Computed values

According to RPBE//rev-vdW-DF2, the reaction Ru(cymene)(chd)* → Ru(chd)* + cymene* on Ru(10-11) (chd: 1,3-cyclohexadiene, cymene: p-cymene) (remark: the program warned about an electronic state; the path may rise further; only an estimate, as no saddle converged) has a TS energy vs. gas-phase reactant of 1.84 eV.

At the RPBE//rev-vdW-DF2 level, the elementary step CH<sub>3</sub>OH* → CH<sub>3</sub>* + OH* over Mo(110) in the presence of 1.8 preadsorbed CH<sub>2</sub>CHCHCH<sub>2</sub> species per nm² (1.12 nm² surface supercell) (remark: the layer has a lower arrangement that the search missed; any barrier to entering the layer is left out) shows a TS energy vs. gas-phase reactant of 0.96 eV.